Simulation summary

Formula; Space group; Theory; Result; experiment
TbFe3(BO3)4; R32; r2SCAN+U shifted to the HSE06 gap; "refractive index at 589 nm (E ⊥ c) 2.00; nc(589 nm) 1.92"; -
Ba2ZnSb2; Cmc21; r2SCAN+rVV10 shifted to the HSE06 gap; "refractive index at 589 nm for light polarized along a 4.03; refractive index along the b axis at 589 nm 4.12; nc(589 nm) 4.26"; -
C14H8Cl2CuO4; P21/c; r2SCAN+rVV10 shifted to the HSE06 gap; "refractive index along the b axis at 589 nm 1.79; RI at 589 nm (37° from the c axis) 1.99; index of refraction at 23° to the a-axis for a wavelength of 589 nm 2.18"; -
AcSbS3; P21/m; r2SCAN+rVV10 shifted to the HSE06 gap; "RI at 589 nm (3° from the c axis) 2.71; refractive index along the b axis at 589 nm 2.87; RI at 589 nm (almost normal to the bc plane) 3.12"; -
RuGa3; P42/mnm; r2SCAN shifted to the HSE06 gap; "refractive index at 589 nm (E ⊥ c) 4.84; nc(589 nm) 4.31"; -
AgInGa2Cl8; P-3; r2SCAN+rVV10 shifted to the HSE06 gap; "refractive index at 589 nm (E ⊥ c) 1.88; nc(589 nm) 1.87"; -
beryllium diphosphide (BeP2); P41212; r2SCAN shifted to the HSE06 gap; "refractive index at 589 nm (E ⊥ c) 3.12; nc(589 nm) 3.03"; -
Sn2(SO4)3; P-1; r2SCAN shifted to the HSE06 gap; "refractive index at 589 nm for light polarized at 28° to b 1.73; index of refraction at 42° to the a-axis for a wavelength of 589 nm 1.76; RI at 589 nm (37° from the c axis) 1.76"; -
BiMgGaS4; Imma; r2SCAN shifted to the HSE06 gap; "refractive index at 589 nm for light polarized along a 3.13; refractive index along the b axis at 589 nm 3.26; nc(589 nm) 3.30"; -
PbSe3; P21/m; r2SCAN shifted to the HSE06 gap + SOC; "refractive index along the b axis at 589 nm 3.57; RI at 589 nm (27° from the c axis) 3.58; index of refraction at 12° to the a-axis for a wavelength of 589 nm 5.05"; -
K2AlCl4F; P4/mmm; r2SCAN+rVV10 shifted to the HSE06 gap; "refractive index at 589 nm (E ⊥ c) 1.63; nc(589 nm) 1.57"; -
Y2W2O7(TeO3)2; P-1; r2SCAN shifted to the HSE06 gap; "index of refraction at 48° to the a-axis for a wavelength of 589 nm 2.13; RI at 589 nm (45° from the c axis) 2.17; index of refraction at 42° to the a-axis for a wavelength of 589 nm 2.22"; -
KGdTe4; P4/nbm; r2SCAN+rVV10 shifted to the HSE06 gap; "refractive index at 589 nm (E ⊥ c) 4.61; nc(589 nm) 2.53"; -
titanium(III) oxyfluoride (TiOF); P2/m; r2SCAN+U shifted to the HSE06 gap; "nc(589 nm) 2.13; refractive index at 589 nm for light polarized along a 3.25; refractive index along the b axis at 589 nm 3.97"; -
Ca2AgIrO6; P1; r2SCAN shifted to the HSE06 gap; "refractive index along the b axis at 589 nm 2.98; index of refraction at 9° to the a-axis for a wavelength of 589 nm 3.47; refractive index at 589 nm nearly normal to the ab plane 3.98"; -
C5H7CdCl2N3O3; P-1; r2SCAN+rVV10 shifted to the HSE06 gap; "index of refraction at 33° to the a-axis for a wavelength of 589 nm 1.62; RI at 589 nm (35° from the c axis) 1.90; RI at 589 nm (56° from the c axis) 2.06"; -
LuSeF; Pnma; r2SCAN shifted to the HSE06 gap; "refractive index at 589 nm for light polarized along a 2.43; refractive index along the b axis at 589 nm 2.20; nc(589 nm) 2.25"; -
KBeGaCl4; P21/m; r2SCAN+rVV10 shifted to the HSE06 gap; "RI at 589 nm (almost normal to the bc plane) 1.82; refractive index along the b axis at 589 nm 1.84; RI at 589 nm (4° from the c axis) 1.85"; -
Cs3LiCr2Br9; P-3m1; r2SCAN+U+rVV10 shifted to the HSE06 gap; "refractive index at 589 nm (E ⊥ c) 2.07; nc(589 nm) 1.80"; -
CsPb(HF2)3; R-3; r2SCAN shifted to the HSE06 gap + SOC; "refractive index at 589 nm (E ⊥ c) 1.55; nc(589 nm) 1.54"; -
MgAu(SeO3)2; C2/m; r2SCAN shifted to the HSE06 gap; "index of refraction at 14° to the a-axis for a wavelength of 589 nm 1.88; RI at 589 nm (19° from the c axis) 2.18; refractive index along the b axis at 589 nm 3.15"; -
C4H8N10O4; P21/c; r2SCAN+rVV10 shifted to the HSE06 gap; "index of refraction at 29° to the a-axis for a wavelength of 589 nm 1.44; refractive index along the b axis at 589 nm 1.77; RI at 589 nm (19° from the c axis) 1.80"; -
Pt2RhO6; C2/m; r2SCAN+rVV10 shifted to the HSE06 gap; "refractive index along the b axis at 589 nm 1.50; index of refraction at 37° to the a-axis for a wavelength of 589 nm 2.17; RI at 589 nm (35° from the c axis) 2.20"; -
KCu2Br2Cl; Cmcm; r2SCAN+rVV10 shifted to the HSE06 gap; "refractive index at 589 nm for light polarized along a 1.88; refractive index along the b axis at 589 nm 1.89; nc(589 nm) 1.90"; -
NaAgAl2Te4; I-4; r2SCAN+rVV10 shifted to the HSE06 gap; "refractive index at 589 nm (E ⊥ c) 2.77; nc(589 nm) 2.72"; -
NaAlUO5; C2/c; r2SCAN shifted to the HSE06 gap + SOC; "refractive index along the b axis at 589 nm 1.90; index of refraction at 9° to the a-axis for a wavelength of 589 nm 1.91; refractive index at 589 nm nearly normal to the ab plane 1.97"; -
Mg3PdO2(BO3)2; C2/m; r2SCAN shifted to the HSE06 gap; "index of refraction at 42° to the a-axis for a wavelength of 589 nm 2.21; refractive index along the b axis at 589 nm 2.33; RI at 589 nm (43° from the c axis) 2.47"; -
TlI; Cmcm; r2SCAN+rVV10 shifted to the HSE06 gap; "refractive index at 589 nm for light polarized along a 2.72; refractive index along the b axis at 589 nm 2.78; nc(589 nm) 2.87"; refractive index = 2.78 (at 550 nm)
Zn2PdF6; P-31m; r2SCAN shifted to the HSE06 gap; "refractive index at 589 nm (E ⊥ c) 1.64; nc(589 nm) 1.63"; -
LiSnF3; R3m; r2SCAN shifted to the HSE06 gap; "refractive index at 589 nm (E ⊥ c) 1.78; nc(589 nm) 1.74"; -
SrNdCuSe3; Cmcm; r2SCAN+rVV10 shifted to the HSE06 gap; "refractive index at 589 nm for light polarized along a 2.89; refractive index along the b axis at 589 nm 2.80; nc(589 nm) 2.87"; -
Mn5SnCl12; C2/m; r2SCAN+U+rVV10 shifted to the HSE06 gap; "refractive index along c* at a wavelength of 589 nm 1.89; refractive index along the b axis at 589 nm 1.96; refractive index at 589 nm for light polarized along a 1.96"; -